crystal; space group; theory; calculated least direct gap [eV]
Cl2O4; P21/m; HSE; 4.71
ThHfO4; I4_1/amd; r²SCAN; 4.58